Simulation summary

With TASK on r²SCAN geometries, we obtain for Si3Ge (P-4m2) with Bi on 1.56% of the Ge sites (1.9×10²⁰ cm⁻³) (ordered alloy, periodic array of neutral dopants, at the undoped r2SCAN lattice, no spin-orbit coupling) (remark: the same calculation in HSE06 missed its lab check) an optical effective mass along c (undoped host with as many electrons in rigid bands) of 0.290 m_e and an optical effective mass perpendicular to c (undoped host with as many electrons in rigid bands) of 0.611 m_e.
With DFT-r2SCAN, we obtain for W-doped Zn2SnO4 (P4122), 6.25% W_Zn, 1.5×10²¹ cm⁻³ (periodic supercell, dopant charge state q = 0, site next to 6 O, undoped r2SCAN cell parameters, site point group 2, SOC not included) (remark: the same calculation in HSE06 missed its lab check) an optical effective mass along c (undoped host with as many electrons in rigid bands) of 0.465 m_e and an optical effective mass perpendicular to c (undoped host with as many electrons in rigid bands) of 0.474 m_e.
Calculations on InN:Se (P6_3mc, N_Se = 8.9×10²⁰ cm⁻³, substitutional on 2.78% of the N sublattice) (neutral dopants in a periodic supercell, undoped r2SCAN lattice parameters, without SOC) with TASK on r²SCAN geometries (remark: the same calculation in HSE06 missed its lab check) yield an optical effective mass along c (undoped host with as many electrons in rigid bands) of 0.367 m_e and an optical effective mass perpendicular to c (undoped host with as many electrons in rigid bands) of 0.403 m_e.
With DFT-r2SCAN, we obtain for Si-doped Zn2SnO4 (P4122), 6.25% Si_Zn, 1.5×10²¹ cm⁻³ (periodic supercell, dopant charge state q = 0, site next to 4 O, undoped r2SCAN cell parameters, site point group 2, SOC not included) (remark: the same calculation in HSE06 missed its lab check; another form is close in energy, and other methods may prefer it) an optical effective mass along c (undoped host with as many electrons in rigid bands) of 0.580 m_e and an optical effective mass perpendicular to c (undoped host with as many electrons in rigid bands) of 0.596 m_e.
With DFT-r2SCAN, we obtain for Si-doped GaAlAs2 (P-4m2, 6.25% of Al sites substituted, 6.8×10²⁰ cm⁻³) (periodically doped ordered alloy, neutral impurities, r2SCAN cell parameters from before doping, excluding SOC) (remark: the same calculation in HSE06 missed its lab check) an optical effective mass along c (undoped host with as many electrons in rigid bands) of 0.387 m_e and an optical effective mass perpendicular to c (undoped host with as many electrons in rigid bands) of 0.306 m_e.
Calculations on 2H-WSe2 (space group P63/mmc) with P replacing 2.08% of the Se atoms (6.7×10²⁰ cm⁻³) (neutral dopants periodically arranged in the layered bulk, cell fixed to the undoped r2SCAN+rVV10 one, spin-orbit interaction omitted) with HSE06 on r²SCAN+rVV10 geometries (remark: this method missed its lab check) yield an optical effective mass along c (undoped host with as many holes in rigid bands) of 1.18 m_e and an optical effective mass perpendicular to c (undoped host with as many holes in rigid bands) of 0.664 m_e.
With TASK on r²SCAN geometries, we obtain for Zn-doped GaAlAs2 (P-4m2, 3.12% of Ga sites substituted, 3.4×10²⁰ cm⁻³) (periodically doped ordered alloy, neutral impurities, r2SCAN cell parameters from before doping, excluding SOC) (remark: the same calculation in HSE06 missed its lab check) an optical effective mass along c (undoped host with as many holes in rigid bands) of 0.460 m_e and an optical effective mass perpendicular to c (undoped host with as many holes in rigid bands) of 0.466 m_e.
With r²SCAN on r²SCAN+rVV10 geometries, we obtain for 2H-MoSe2 (space group P63/mmc) with Re replacing 4.17% of the Mo atoms (6.7×10²⁰ cm⁻³) (neutral dopants periodically arranged in the layered bulk, cell fixed to the undoped r2SCAN+rVV10 one, spin-orbit interaction omitted) (remark: the same calculation in HSE06 missed its lab check) an optical effective mass along c (undoped host with as many electrons in rigid bands) of 0.611 m_e and an optical effective mass perpendicular to c (undoped host with as many electrons in rigid bands) of 0.715 m_e.
With DFT-r2SCAN, we obtain for Hf-doped Zn2SnO4 (P4122), 6.25% Hf_Zn, 1.5×10²¹ cm⁻³ (periodic supercell, dopant charge state q = 0, site next to 6 O, undoped r2SCAN cell parameters, site point group 2, SOC not included) (remark: the same calculation in HSE06 missed its lab check; another form is close in energy, and other methods may prefer it) an optical effective mass along c (undoped host with as many electrons in rigid bands) of 0.580 m_e and an optical effective mass perpendicular to c (undoped host with as many electrons in rigid bands) of 0.596 m_e.
Calculations on α-Ga2O3 (R-3c) with Cl on 2.08% of the O sites (1.3×10²¹ cm⁻³) (periodic array of neutral dopants, at the undoped r2SCAN lattice, no spin-orbit coupling) with LAK on r²SCAN geometries (remark: the same calculation in HSE06 missed its lab check) yield an optical effective mass along c (undoped host with as many electrons in rigid bands) of 0.455 m_e and an optical effective mass perpendicular to c (undoped host with as many electrons in rigid bands) of 0.430 m_e.
Calculations on Si3Ge (P-4m2) with Cd on 2.08% of the Si sites (7.5×10²⁰ cm⁻³) (ordered alloy, periodic array of neutral dopants, site beside 2 Si and 2 Ge, at the undoped r2SCAN lattice, site symmetry mm2, no spin-orbit coupling) with HSE06 on r²SCAN geometries (remark: this method missed its lab check; another form is close in energy, and other methods may prefer it) yield an optical effective mass along c (undoped host with as many holes in rigid bands) of 0.374 m_e and an optical effective mass perpendicular to c (undoped host with as many holes in rigid bands) of 0.375 m_e.
With TASK on r²SCAN+rVV10 geometries, we obtain for hexagonal MoSe2 (2H, P63/mmc) with 6.25% Sb occupancy of the Se site (2.0×10²¹ Sb atoms/cm³) (neutral dopants periodically arranged in the layered bulk, cell fixed to the undoped r2SCAN+rVV10 one, spin-orbit interaction omitted) (remark: the same calculation in HSE06 missed its lab check) an optical effective mass along c (undoped host with as many holes in rigid bands) of 1.59 m_e and an optical effective mass perpendicular to c (undoped host with as many holes in rigid bands) of 0.857 m_e.
Calculations on wz-CdS (P6_3mc) with 2.78% Ga substitution on the Cd sublattice, 5.5×10²⁰ cm⁻³ (periodically repeated neutral impurity, at the pure host's r2SCAN+rVV10 lattice constants, SOC not included) with HSE06 on r²SCAN geometries (remark: this method missed its lab check) yield an optical effective mass along c (undoped host with as many electrons in rigid bands) of 0.338 m_e and an optical effective mass perpendicular to c (undoped host with as many electrons in rigid bands) of 0.370 m_e.
Calculations on 2H-WS2 (P63/mmc) with N on 1% of the S sites (3.7×10²⁰ cm⁻³) (bulk layered crystal, periodic array of neutral dopants, at the undoped r2SCAN+rVV10 lattice, no spin-orbit coupling) with LAK on r²SCAN+rVV10 geometries (remark: the same calculation in HSE06 missed its lab check) yield an optical effective mass along c (undoped host with as many holes in rigid bands) of 0.753 m_e and an optical effective mass perpendicular to c (undoped host with as many holes in rigid bands) of 0.665 m_e.
Calculations on Ga-doped Si3Ge (P-4m2, 0.521% of Si sites substituted, 1.9×10²⁰ cm⁻³) (ordered alloy host, neutral dopants in a periodic supercell, site with 2 Si and 2 Ge neighbors, lattice fixed at undoped r2SCAN values, C2v site, without spin-orbit coupling) with DFT-r2SCAN (remark: the same calculation in HSE06 missed its lab check; another form is close in energy, and other methods may prefer it) yield an optical effective mass along c (undoped host with as many holes in rigid bands) of 0.312 m_e and an optical effective mass perpendicular to c (undoped host with as many holes in rigid bands) of 0.317 m_e.
Calculations on Si-doped InAlP2 (P-4m2, 6.25% of In sites substituted, 6.8×10²⁰ cm⁻³) (periodically doped ordered alloy, neutral impurities, r2SCAN cell parameters from before doping, excluding SOC) with DFT-r2SCAN (remark: the same calculation in HSE06 missed its lab check) yield an optical effective mass along c (undoped host with as many electrons in rigid bands) of 0.335 m_e and an optical effective mass perpendicular to c (undoped host with as many electrons in rigid bands) of 0.499 m_e.
With TASK on r²SCAN+rVV10 geometries, we obtain for γ-InSe (R3m) with 6.25 at.% of the In sublattice occupied by Cd (1.1×10^21 cm^-3) (bulk vdW solid, neutral dopant array, site coordinated by 3 Se plus 1 In in the lower half of the layer (z), undoped-host lattice parameters from r2SCAN+rVV10, site point group 3m, SOC off) (remark: the same calculation in HSE06 missed its lab check; another form is close in energy, and other methods may prefer it) an optical effective mass along c (undoped host with as many holes in rigid bands) of 0.356 m_e and an optical effective mass perpendicular to c (undoped host with as many holes in rigid bands) of 1.32 m_e.
Calculations on ZnO (P63mc) at a doping level of 2.6×10²¹ cm⁻³ (6.25% substitution of Zn by Bi) (neutral dopants in a periodic supercell, undoped r2SCAN lattice parameters, without SOC) with TASK on r²SCAN geometries (remark: the same calculation in HSE06 missed its lab check) yield an optical effective mass along c (undoped host with as many electrons in rigid bands) of 0.545 m_e and an optical effective mass perpendicular to c (undoped host with as many electrons in rigid bands) of 0.567 m_e.
With LAK on r²SCAN geometries, we obtain for W-doped Zn2SnO4 (P4122), 12.5% W_Zn, 3.1×10²¹ cm⁻³ (periodic supercell, dopant charge state q = 0, site next to 6 O, undoped r2SCAN cell parameters, site point group 2, SOC not included) (remark: the same calculation in HSE06 missed its lab check) an optical effective mass along c (undoped host with as many electrons in rigid bands) of 0.566 m_e and an optical effective mass perpendicular to c (undoped host with as many electrons in rigid bands) of 0.579 m_e.